Relaxed structures from a DFT study of antisite disorder in LuSi (Cmcm); long-range order parameter 0.75, where 1 is ordered and 0 random

They can include metastable forms, forms that only their symmetry keeps from distorting, and reference structures, such as a clean host or a free molecule. Many lattices were held, and may come from another functional. Learned potentials proposed many of the starting structures, and made any amorphous part.

A periodic cell (96 Lu and 96 Si atoms), relaxed in PBEsol with the lattice free:
192
Lattice="-14.3125 5.172 0.0219 -4.0825 -10.3735 -11.4758 -4.1006 -10.3262 11.4404" pbc="T T T"
Si -6.245 -9.504 -10.631
Lu -14.267 -6.657 -10.621
Si -6.275 -11.18 -8.817
Lu -4.096 -8.923 -8.727
Si -16.33 -6.137 -8.698
Si -8.185 -6.054 -8.651
Si -10.167 -11.047 -8.586
Lu -8.237 -8.912 -8.647
Si -12.326 -6.014 -8.573
Lu -12.258 -8.889 -8.493
Lu -18.509 -6.718 -7.174
Si -18.478 -9.649 -6.909
Lu -10.172 -6.745 -6.883
Lu -8.172 -11.888 -6.756
Si -6.156 -9.617 -6.826
Si -8.261 -4.552 -6.758
Si -16.395 -4.548 -6.767
Lu -12.256 -11.83 -6.719
Si -14.369 -9.617 -6.748
Si -10.201 -9.588 -6.68
Lu -14.362 -6.735 -6.745
Lu -6.185 -6.64 -6.676
Si -12.323 -4.461 -6.698
Lu -16.334 -1.607 -6.731
Si -6.6 -4.173 -5.029
Lu -6.224 -14.282 -4.942
Si -14.39 -11.271 -4.884
Si -6.143 -11.255 -4.907
Lu -4.114 -9.054 -4.874
Lu -16.396 -9.026 -4.864
Si -3.978 -6.049 -4.922
Lu -10.186 -14.105 -4.802
Si -10.178 -11.261 -4.823
Si -18.395 -11.143 -4.796
Lu -12.331 -9.206 -4.838
Lu -8.129 -8.989 -4.816
Si -16.387 -6.106 -4.811
Si -8.373 -6.13 -4.805
Lu -14.381 -3.81 -4.797
Si -14.407 -0.763 -4.758
Si -18.463 -7.279 -4.693
Lu -10.177 -3.769 -4.713
Lu -12.001 -6.257 -4.586
Lu -7.618 -1.974 -3.46
Lu -6.012 -6.706 -3.188
Lu -12.306 -11.904 -2.969
Si -10.217 -9.689 -2.955
Si -3.813 -4.567 -2.96
Si -12.241 -14.755 -2.877
Lu -16.384 -11.899 -2.893
Lu -8.144 -11.925 -2.908
Si -14.366 -9.694 -2.923
Si -18.501 -9.489 -2.872
Lu -16.424 -1.674 -2.889
Lu -12.395 -1.449 -2.942
Lu -10.259 -17.069 -2.799
Si -8.237 -14.775 -2.834
Si -6.146 -9.656 -2.834
Lu -14.392 -6.786 -2.786
Si -8.059 -4.697 -2.77
Si -16.335 -4.514 -2.823
Si -12.339 -4.271 -2.835
Lu -14.921 1.052 -2.562
Lu -20.451 -11.833 -2.494
Lu -9.866 -6.851 -2.501
Lu -18.418 -6.499 -2.289
Si -2.776 -2.104 -2.14
Si -4.055 -8.679 -1.992
Lu -9.744 -0.955 -1.396
Lu -12.231 -8.925 -1.202
Lu -5.882 -3.582 -1.157
Lu -8.148 1.601 -1.151
Si -17.543 -14.045 -1.054
Lu -16.412 -8.93 -1.131
Si -12.217 -6.004 -1.077
Si -6.386 -0.71 -1.106
Si -16.304 -16.309 -1.044
Lu -14.309 -14.08 -0.954
Si -14.315 -11.219 -1.036
Si -10.289 -11.229 -1.04
Si -18.327 -11.053 -0.977
Lu -8.275 -9.17 -1.034
Lu -10.18 -3.95 -1.017
Si -12.288 -16.296 -0.932
Si -8.262 -16.244 -0.897
Lu -10.289 -14.076 -0.933
Lu -14.275 -3.83 -0.898
Si -14.285 -1.001 -0.935
Lu -12.188 1.414 -0.942
Lu -8.023 -19.085 -0.827
Lu -6.194 -14.151 -0.847
Si -6.308 -11.271 -0.833
Si -4.411 -6.498 -0.826
Si -16.176 -6.134 -0.84
Lu -7.255 -6.39 -0.276
Lu -2.728 -4.227 -0.342
Si -19.52 -13.002 -0.053
Lu -5.153 -9.076 0.576
Lu -4.182 -1.336 0.74
Lu -14.578 3.643 0.688
Si -8.065 -4.074 0.844
Lu -16.322 -1.816 0.773
Si -14.375 0.739 0.813
Lu -10.298 -16.961 0.947
Lu -14.386 -16.937 0.937
Si -20.504 -15.004 0.898
Lu -16.401 -11.939 0.874
Lu -8.32 -11.87 0.93
Si -10.315 -9.567 0.855
Lu -10.24 -6.657 0.939
Si -12.18 -4.387 0.938
Lu -12.168 -1.49 0.888
Si -10.115 0.781 0.901
Si -16.327 -14.778 0.957
Si -12.255 -14.714 0.986
Si -8.366 -14.704 1.043
Lu -12.264 -11.832 0.961
Si -18.282 -9.629 0.958
Lu -14.383 -9.4 0.989
Lu -18.335 -6.844 0.958
Lu -14.149 -6.47 0.997
Si -16.514 -4.573 0.972
Lu -8.008 -1.291 1.087
Si -20.521 -12.027 1.879
Lu -4.845 -5.967 1.876
Si -10.27 -13.433 2.467
Si -6.16 -11.13 2.574
Lu -8.06 -8.785 2.6
Si -7.912 -5.871 2.642
Lu -6.135 -14.19 2.729
Lu -18.485 -14.083 2.737
Lu -2.138 -3.746 2.731
Si -14.309 -0.881 2.71
Lu -12.287 1.389 2.735
Si -8.255 -16.337 2.828
Lu -14.381 -14.106 2.836
Si -18.379 -11.207 2.847
Si -10.22 -10.984 2.818
Si -16.348 -6.105 2.791
Lu -14.252 -3.772 2.781
Lu -10.122 -3.654 2.755
Si -10.194 -0.765 2.803
Si -14.345 -11.288 2.924
Si -12.171 -5.938 2.923
Lu -6.224 -3.446 2.88
Lu -16.48 -8.933 3.045
Lu -12.184 -8.852 3.032
Si -4.543 -8.506 3.404
Lu -16.745 -1.572 3.92
Lu -8.108 -11.852 4.457
Lu -14.421 -6.732 4.549
Lu -9.929 -6.58 4.521
Si -16.471 -4.393 4.487
Si -6.251 -9.608 4.639
Si -10.019 -9.354 4.642
Lu -18.501 -6.616 4.607
Si -4.217 -4.469 4.57
Lu -12.299 -1.448 4.635
Si -8.391 -14.773 4.666
Lu -12.132 -12.039 4.679
Si -14.349 -9.689 4.736
Si -18.523 -9.63 4.75
Si -12.215 -4.273 4.687
Si -8.138 -4.325 4.75
Lu -16.413 -11.888 4.826
Lu -6.201 -6.645 4.818
Si -10.024 -11.036 6.33
Lu -6.317 -13.952 6.368
Lu -4.146 -8.878 6.446
Si -16.4 -1.799 6.425
Si -6.188 -11.059 6.533
Lu -12.228 -9.259 6.539
Lu -12.238 -6.268 6.513
Si -16.428 -5.861 6.545
Lu -14.397 -3.72 6.532
Lu -16.478 -8.815 6.556
Lu -10.18 -3.746 6.622
Lu -8.092 -8.931 6.701
Si -8.154 -5.974 6.686
Si -4.197 -5.997 6.736
Si -14.258 -11.24 6.795
Si -10.259 -9.424 8.449
Si -14.456 -9.269 8.385
Si -8.915 -11.558 8.468
Lu -18.512 -6.3 8.476
Si -12.209 -4.393 8.457
Si -16.411 -4.34 8.562
Lu -10.123 -6.601 8.655
Lu -14.438 -6.421 8.662
Si -6.231 -10.158 9.938
Lu -8.534 -8.779 10.546
Si -16.488 -6.054 10.452

A periodic cell (96 Lu and 96 Si atoms), relaxed in PBEsol with the lattice free:
192
Lattice="0.0152 0.1975 15.3569 -14.3229 5.2666 0.0534 -6.0052 -15.4274 -0.206" pbc="T T T"
Lu -10.588 0.03 0.02
Si -1.867 -3.134 0.054
Lu -9.994 -9.431 0.356
Si -14.152 -9.358 0.735
Lu -7.894 -11.74 0.771
Lu -16.133 -11.616 0.804
Lu -10.181 -6.372 0.793
Si -12.28 -4.396 0.75
Si -4.086 -4.258 0.786
Lu -16.557 -1.214 0.769
Si -7.808 -14.612 0.861
Si -6.135 -9.436 0.927
Si -18.178 -9.3 0.893
Lu -14.25 -6.471 0.856
Lu -6.071 -6.521 0.995
Si -16.221 -4.178 1.01
Si -5.99 0.92 1.004
Si -8.2 -4.317 1.057
Lu -4.016 -1.387 1.135
Lu -18.442 -6.452 1.204
Lu -14.174 3.854 1.171
Lu -12.525 -11.637 1.251
Lu -7.964 -1.382 1.273
Si -12.266 -1.137 2.045
Lu -9.909 -13.774 2.567
Si -10.164 -10.895 2.749
Lu -16.092 -8.641 2.692
Lu -14.158 -3.403 2.734
Lu -10.331 -3.44 2.686
Si -14.464 -0.518 2.732
Lu -5.87 -13.985 2.812
Si -18.107 -10.926 2.842
Lu -8.15 -8.772 2.815
Lu -3.999 -8.759 2.802
Lu -12.148 -8.67 2.764
Si -8.169 -5.958 2.8
Si -12.198 -5.767 2.768
Si -4.037 -5.841 2.823
Si -16.246 -5.747 2.838
Lu -2.011 -3.662 2.791
Lu -8.155 1.451 2.816
Si -6.117 -11.028 2.858
Lu -6.05 -3.619 2.869
Si -10.113 -0.545 2.942
Lu -12.276 1.66 2.857
Si -1.989 -0.707 2.951
Si -6.052 -0.685 3.074
Si -14.407 3.294 4.045
Si -8.195 -2.222 4.196
Lu -15.863 -11.608 4.455
Si -7.873 -14.533 4.615
Si -18.047 -9.355 4.603
Si -14.104 -9.326 4.645
Si -6.097 -9.331 4.621
Lu -14.174 -6.432 4.644
Si -8.157 -4.481 4.648
Lu -8.089 -11.654 4.734
Si -10.147 -9.426 4.707
Lu -18.359 -6.46 4.735
Lu -10.198 -6.492 4.674
Lu -6.078 -6.493 4.694
Si -16.223 -4.18 4.692
Si -12.173 -4.161 4.677
Si -4.033 -4.242 4.716
Lu -16.32 -1.302 4.717
Si -5.771 1.043 4.685
Lu -12.092 -11.686 4.844
Si -14.209 0.883 4.759
Si -10.356 1.016 4.785
Lu -12.257 -1.213 4.858
Lu -3.997 -1.242 4.932
Si -9.851 -13.646 5.573
Lu -7.916 -0.033 5.707
Si -1.376 -1.05 6.042
Lu -12.898 3.847 6.289
Si -6.101 -10.795 6.508
Lu -3.982 -8.787 6.476
Lu -16.203 -8.72 6.531
Lu -8.137 -8.663 6.547
Si -4.018 -5.905 6.545
Si -16.236 -5.85 6.509
Si -12.172 -5.748 6.548
Lu -1.946 -3.721 6.482
Lu -14.196 -3.53 6.534
Lu -10.066 -3.372 6.502
Lu -6.101 -3.437 6.545
Si -14.184 -10.836 6.596
Lu -12.164 -8.657 6.604
Si -8.134 -5.797 6.598
Si -14.339 -0.723 6.636
Si -10.13 -10.916 6.693
Si -6.282 -13.138 6.784
Si -10.32 -0.541 6.821
Si -12.113 1.428 7.446
Lu -5.437 0.817 7.773
Si -7.938 1.995 7.841
Si -0.36 -0.127 8.027
Si -8.434 -14.199 8.079
Si -18.413 -9.474 8.305
Lu -18.422 -6.461 8.341
Si -16.171 -4.234 8.293
Si -6.092 -9.301 8.379
Lu -6.059 -6.455 8.427
Lu -10.191 -6.373 8.426
Si -3.907 -4.309 8.389
Si -12.175 -4.143 8.439
Si -8.102 -4.098 8.431
Lu -8.082 -11.473 8.516
Si -14.251 -9.273 8.481
Si -10.124 -9.23 8.497
Lu -14.172 -6.409 8.463
Lu -16.305 -1.281 8.496
Lu -12.342 -1.288 8.525
Si -14.311 0.988 8.49
Lu -12.177 -11.433 8.602
Lu -3.333 -1.455 8.607
Lu -10.284 3.827 8.572
Si -10.051 1.055 8.671
Lu -8.141 -1.165 8.759
Lu -3.81 -8.786 9.828
Si -14.658 3.523 9.814
Lu -6.13 -14 10.226
Si -16.296 -5.785 10.191
Lu -5.784 -3.766 10.188
Si -14.428 -10.845 10.313
Si -6.008 -10.749 10.291
Lu -16.426 -8.66 10.263
Lu -8.091 -8.526 10.342
Si -8.309 -5.611 10.258
Lu -14.266 -3.533 10.34
Lu -10.251 -3.39 10.343
Lu -12.151 -8.54 10.369
Si -12.171 -5.703 10.393
Si -10.526 -0.466 10.449
Si -10.033 -10.763 10.498
Si -4.053 -6.033 10.498
Si -14.306 -0.649 10.468
Lu -12.377 1.693 10.465
Lu -9.771 -13.726 10.556
Lu -2.066 -3.799 10.62
Si -12.367 4.494 10.594
Lu -8.208 1.671 10.772
Si -2.191 -0.83 11.133
Lu -5.904 -0.767 11.415
Si -6.54 -6.354 11.552
Si -8.632 -1.157 11.551
Lu -18.407 -6.531 11.938
Lu -12.379 -11.233 11.954
Si -14.338 -9.197 12.131
Si -16.495 -4.231 12.065
Lu -5.233 -8.725 12.182
Lu -14.337 -6.344 12.199
Si -18.348 -9.35 12.257
Si -12.213 -4.102 12.296
Lu -7.736 -3.719 12.272
Lu -16.25 -1.49 12.322
Si -7.774 -14.349 12.424
Lu -7.851 -11.374 12.353
Lu -10.114 -6.259 12.4
Si -14.198 0.769 12.444
Si -10.021 -9.181 12.47
Lu -12.294 -1.252 12.502
Si -10.439 0.969 12.566
Si -5.863 1.619 12.613
Lu -10.324 3.845 12.611
Lu -14.231 3.629 12.819
Lu -3.642 -2.03 13.247
Lu -4.668 -5.388 13.35
Si -1.969 -4.284 13.514
Lu -7.627 -8.214 13.94
Si -8.257 -1.184 13.892
Lu -12.373 -8.472 13.984
Lu -10.674 -11.491 14.085
Si -14.131 -10.809 14.19
Si -5.696 -10.701 14.227
Lu -16.181 -8.687 14.177
Si -12.252 -5.651 14.181
Lu -14.382 -3.563 14.172
Lu -5.811 -13.668 14.291
Si -18.24 -10.594 14.345
Lu -16.813 -5.697 14.274
Si -7.943 -5.421 14.386
Lu -10.13 -3.381 14.354
Si -5.999 -0.44 14.443
Lu -7.959 1.769 14.356
Lu -3.798 1.289 14.475
Si -1.758 -0.503 14.551
Lu -3.953 -8.397 14.741
Lu -6.251 -3.113 14.785
Si -12.157 2.515 14.945
Si -12.366 -1.917 15.26
Lu -13.955 0.461 15.302

A periodic cell (96 Lu and 96 Si atoms), relaxed in PBEsol with the lattice free:
192
Lattice="0.0428 10.4618 -11.6423 -0.0528 -10.424 -11.6088 -16.2597 -0.0766 -0.0067" pbc="T T T"
Si -14.276 0.456 -22.331
Si -2.004 0.684 -22.274
Si -10.372 -0.997 -20.413
Si -6.202 -0.78 -20.422
Lu -16.192 1.294 -20.441
Lu -12.4 1.402 -20.367
Lu -4.096 1.487 -20.449
Si -14.283 -1.013 -20.349
Si -2.003 -0.785 -20.339
Lu -8.181 1.504 -20.238
Lu -1.726 3.844 -18.894
Lu -10.181 3.651 -18.834
Lu -6.252 3.701 -18.656
Lu -8.276 -1.425 -18.581
Lu -4.072 -1.343 -18.603
Si -10.389 0.647 -18.628
Si -1.95 0.877 -18.557
Si -6.148 0.784 -18.545
Lu -14.251 3.627 -18.49
Lu -12.298 -1.612 -18.381
Lu -0.064 -1.45 -18.424
Si -14.287 0.667 -18.441
Si -12.282 -4.438 -18.315
Si -4.313 -4.279 -18.306
Si -3.824 4.539 -17.273
Lu -4.015 1.648 -16.96
Lu -8.493 1.496 -16.912
Lu -6.861 -3.832 -16.645
Si -6.003 -0.718 -16.645
Lu -0.005 1.539 -16.566
Lu -2.043 -3.549 -16.484
Si -14.374 -0.886 -16.494
Si -10.331 -0.858 -16.501
Si -2.086 -0.612 -16.543
Lu -12.298 1.153 -16.462
Si -16.236 4.287 -16.523
Si -4.224 -5.805 -16.411
Si -0.136 -5.668 -16.372
Lu -14.392 -3.72 -16.416
Si -4.563 -2.718 -16.398
Si -8.447 -6.113 -16.306
Si -12.42 -5.802 -16.318
Lu -10.293 -3.678 -16.312
Lu -11.601 4.002 -16.121
Si -8.116 -1.335 -15.751
Si -3.697 6.132 -15.533
Lu -5.629 4.109 -15.307
Si -1.993 0.973 -14.657
Lu -8.686 3.994 -14.692
Lu -0.152 -1.356 -14.551
Lu -6.725 1.031 -14.564
Lu -2.082 3.891 -14.61
Si -12.249 6.187 -14.613
Lu -6.275 -6.423 -14.48
Lu -2.171 -6.439 -14.509
Si -4.245 -4.158 -14.476
Lu -12.456 -1.564 -14.538
Si -14.371 0.678 -14.536
Lu -14.311 3.519 -14.503
Si -16.19 5.766 -14.509
Lu -10.518 -6.606 -14.399
Lu -14.469 -6.504 -14.42
Si -8.409 -4.384 -14.399
Si -12.433 -4.336 -14.408
Si -0.218 -4.191 -14.432
Lu -4.155 -1.093 -14.379
Si -10.264 1.797 -14.441
Si -7.612 6.471 -14.36
Si -4.163 1.951 -14.345
Si -2.067 6.807 -14.009
Lu -9.489 -0.763 -13.453
Lu -8.568 -8.692 -13.117
Lu -4.94 6.365 -13.007
Lu -11.48 4.112 -12.922
Lu -10.255 6.956 -12.875
Si -5.211 9.196 -12.901
Si -6.447 3.457 -12.837
Lu -2.412 9.276 -12.777
Lu -12.596 -8.858 -12.741
Si -8.35 -5.884 -12.575
Si -4.177 -5.85 -12.638
Si -14.398 -0.906 -12.551
Si -2.064 -0.621 -12.585
Si -4.091 3.647 -12.62
Lu -14.18 6.59 -12.575
Lu -3.802 -8.689 -12.491
Si -12.549 -5.885 -12.505
Si -0.208 -5.729 -12.547
Lu -10.416 -3.758 -12.511
Lu -6.292 -3.567 -12.537
Lu -2.229 -3.496 -12.522
Lu -12.293 1.147 -12.549
Lu -0.051 1.47 -12.517
Si -16.208 4.245 -12.546
Lu -0.073 -8.758 -12.382
Lu -14.518 -3.705 -12.433
Si -6.699 -0.674 -12.444
Lu -8.409 1.78 -11.991
Lu -4.29 0.932 -11.89
Si -0.176 -1.644 -11.484
Si -2.247 6.761 -11.479
Lu -7.97 5.425 -11.422
Lu -6.404 -9.792 -11.167
Lu -6.221 -6.614 -10.826
Lu -12.241 8.829 -10.781
Lu -10.109 -9.611 -10.728
Lu -2.166 -6.613 -10.708
Lu -10.391 -6.525 -10.698
Si -4.168 -4.466 -10.693
Si -8.289 -4.396 -10.69
Lu -12.253 -1.551 -10.655
Lu -8.19 8.743 -10.73
Si -14.147 -7.617 -10.58
Si -12.432 -4.388 -10.619
Si -5.128 -1.538 -10.588
Si -14.252 0.694 -10.627
Lu -14.163 3.603 -10.645
Lu -2.132 3.767 -10.627
Si -12.142 5.858 -10.647
Si 0.002 5.926 -10.635
Lu -0.006 8.819 -10.623
Si -10.316 0.571 -10.512
Si -1.963 0.838 -10.51
Si -0.33 -4.352 -10.443
Lu -8.265 -1.548 -10.346
Si -6.428 0.652 -10.253
Si -4.246 5.825 -10.341
Lu -4.091 8.686 -10.327
Lu -5.9 3.397 -10.198
Lu -10.383 3.505 -10.137
Si -15.861 -6.445 -9.308
Si -4.206 -6.102 -8.867
Si -8.231 -5.983 -8.865
Lu -6.152 -3.745 -8.876
Si -12.426 -6.006 -8.774
Si -14.383 -0.922 -8.753
Lu -16.167 1.382 -8.808
Lu -14.412 -3.879 -8.666
Lu -10.307 -3.796 -8.743
Si -1.914 -0.852 -8.714
Si -8.181 4.291 -8.675
Si 0.004 4.382 -8.681
Lu -10.113 6.53 -8.67
Lu -14.233 6.557 -8.728
Si -10.307 -0.891 -8.605
Lu -4.063 1.183 -8.574
Lu -12.352 1.328 -8.628
Lu -6.336 6.589 -8.616
Lu -2.067 6.644 -8.581
Si -12.386 4.311 -8.475
Si -4.037 4.287 -8.48
Si -6.168 -0.893 -8.408
Lu -8.372 1.401 -8.431
Si -1.511 -3.602 -8.346
Si -3.716 -4.264 -7.404
Si -8.133 -4.459 -6.94
Si -1.697 1.102 -6.855
Si -12.207 -4.653 -6.753
Lu -12.258 -1.675 -6.83
Lu -0.122 -1.534 -6.797
Si 0.005 6.088 -6.79
Lu -8.275 -1.535 -6.742
Si -3.357 -0.857 -6.68
Si -14.287 0.484 -6.746
Si -6.185 0.894 -6.681
Lu -2.027 3.937 -6.67
Si -0.068 -4.405 -6.613
Si -10.44 0.637 -6.647
Lu -6.215 3.695 -6.609
Lu -14.39 3.472 -6.473
Lu -10.4 3.576 -6.539
Lu -5.986 -3.589 -5.33
Si -14.283 -1.329 -5.066
Lu -3.8 1.659 -5.111
Si -6.148 -0.784 -4.999
Lu -14.237 -4.036 -4.894
Si -1.499 -0.184 -4.879
Lu -9.964 -3.798 -4.825
Si -10.28 -0.947 -4.846
Lu -8.298 1.419 -4.839
Si -0.639 2.411 -4.827
Si -12.476 2.275 -4.321
Lu -3.676 -1.594 -3.909
Lu -14.881 0.898 -3.737
Si -10.618 0.825 -3.192
Lu -0.048 -1.795 -3.118
Lu -12.414 -1.497 -3.061
Lu -8.037 -1.308 -2.859
Lu -5.76 0.854 -2.889
Si -1.936 1.014 -2.892
Si -14.481 -0.832 -1.16
Si -10.399 -0.717 -1.25
